Computed values

Task: estimate the r2SCAN result for an In atom (bonded to 6 O; 3.15 Å from the defect) at interstitial H (charge +1; as a hydroxyl; nearest metals In at 2.5 Å, In at 2.7 Å, Zn at 2.7 Å, In at 2.9 Å and In at 3.1 Å) in amorphous In-Ga-Zn oxide (In:Ga:Zn = 10:1:1) (remark: not checked against measurements; a learned potential made the glass; without the cell's charged background, about 0.2 eV higher per unit of positive charge; with the core hole its sign may differ).
Answer: initial-state In 1s binding-energy shift (relative to its element's mean in the defect-free film) -0.01 eV and initial-state In 1s binding-energy shift (relative to the same atom without the defect) 0.05 eV

Q: What does r2SCAN+rVV10 give for the etch step *Al + *OH + HF(g) → *Al-F + H2O(g) (HF turning OH into H2O) on hydroxylated α-Al2O3(0001), with 5.1 terminal OH and 5.1 bridging OH per nm² (1.37 nm² cell)?
A: The zero-point correction to the activation barrier (from the adsorbed state) is -0.03 eV, the zero-point correction to the transition-state energy (relative to the separated reactants) is 0.06 eV, the zero-point correction to the adsorption energy before reaction is 0.09 eV and the zero-point correction to the reaction energy (from the separated reactants to the separated products) is 0.02 eV.

Q: What does r2SCAN+rVV10//rev-vdW-DF2 give for adsorbed Si₂H₆ on Mo(110) with preadsorbed O at 10.7 atoms/nm² (1.12 nm² cell) (remark: the same calculation in rev-vdW-DF2 missed its lab check on clean surfaces; the layer rearranges into a higher form than its reference, and a lower one may exist; an adsorbate has partly split; an adsorbed state may be short-lived; it may split as it lands; the layer has a lower arrangement that the search missed)?
A: The adsorption energy (negative if bound) is -1.32 eV.

Task: estimate the r2SCAN+rVV10 on rescaled rev-vdW-DF2 geometries result for a layer of atomic O on the Al-terminated Al3Ti(110) surface (10.0 O atoms/nm²) (remark: the same calculation in rev-vdW-DF2 missed its lab check on pure metals; the layer reconstructs the surface, and other reconstructions may be lower; metastable, as a structure with one of the layer's atoms under the surface lies lower).
Answer: mean adsorption energy per O atom (O taken from gaseous H2O minus H2, negative if exothermic) -1.96 eV